Simulation summary

Within optB88-vdW//r²SCAN+rVV10, the reaction Si-H* + Hf(MeCp)2Me2 → Si-Me* + HfH(MeCp)2Me (Hf(MeCp)2Me2 = dimethylbis(methylcyclopentadienyl)hafnium) on 2×1-reconstructed Si(100) with both atoms of each dimer terminated by one H apiece (1.18 nm² surface unit cell) (remark: not checked against measurements) is found to have a ΔE_rxn (separated reactants → adsorbed products) of -0.84 eV, a reaction energy between isolated reactants and isolated products of -0.18 eV and an energy cost of desorbing the volatile by-product of 0.67 eV.

The reaction Si-CH3 + HCl → Si-Cl + CH4 of one molecule with one Si-CH3 bond in organosilicate glass (SiCOH) with one methyl group to each Si (modelled as Si22C22O33H66) (at one 1.84 Å bond picked as typical, with the attacked Si bonded to 3 O and 1 C, and the leaving C to 3 H and 1 Si at angles of 111°, 111° and 111° to the bond) was studied in r²SCAN on r²SCAN+rVV10 geometries (remark: the same calculation in r2SCAN+rVV10 missed its lab check on reaction energies; the glass is a bond-switching model), where its ΔE_rxn (vs. free molecule + empty glass, by-product removed to the gas phase, negative = favourable) equals -1.11 eV.

Within optB88-vdW//rev-vdW-DF2, the reaction Al(CH2CHCH2)(N(CH3)2)2* → Al(N(CH3)2)2* + CH2CHCH2* on Al/Ir-terminated IrAl(110) (remark: this method puts whole depositions too far uphill) is found to have a ΔEr (each adsorbed species calculated separately) of -0.51 eV.

Within rev-vdW-DF2, the reaction AlCl* + H* → Al* + HCl* on Al-terminated θ-CuAl2(001) (remark: this method puts whole depositions too far uphill) is found to have a ΔEr (each adsorbed species calculated separately) of 1.22 eV.

The reaction [C4H9S]* + AlCl3 → Cl* + [C4H9S]AlCl2 at a full inhibitor layer of butanethiol (bound by BuSH → C4H9S* + ½ H2; 5.7 per nm²) on bare Ru(0001) slab (1.57 nm² surface unit cell) was studied in optB88-vdW//r²SCAN+rVV10 (remark: not checked against measurements; the separated products may be too high), where its reaction energy between isolated reactants and isolated products equals 1.44 eV.

The reaction Si-N + HF → Si-F + H-N of one molecule with one Si-N bond in a-Hf₂Si₂O₅N₂ (for one typical Si–N bond of length 1.7 Å, Si bound to 2 O and 2 N, departing N bound to 3 Si, Si–N–Si angles of 122° and 123° to this bond) was studied in PBE0-D3(BJ) on r²SCAN+rVV10 geometries (remark: the same calculation in r2SCAN+rVV10 missed its lab check on reaction energies; a learned potential made the glass; the search is unsure in glasses with a metal; the attacked bond doesn't fully break), where its energy of reaction from the separated gas molecule and glass, negative when energetically favored equals -0.18 eV.

the reaction Mo(CH3)I3* + H* → MoI3* + CH4* on Mo(110) was studied in optB88-vdW//rev-vdW-DF2 (remark: this method puts whole depositions too far uphill; a bond is so stretched that an adsorbate may be little more than its pieces), where its ΔEr (each adsorbed species calculated separately) equals 0.20 eV.

Within r²SCAN+rVV10, the etch step *Pt + *Br → PtBr(g) (the Pt is an adatom, and takes Br from the terrace) on Pt(111) with 0.9 Br/nm² on the terrace (surface unit cell of 1.07 nm²) (remark: not checked against measurements; another form of the site takes a further ligand with no barrier; its electronic state is in doubt; the open-shell product is less sure) is found to have an overall reaction energy to the desorbed products of 4.37 eV.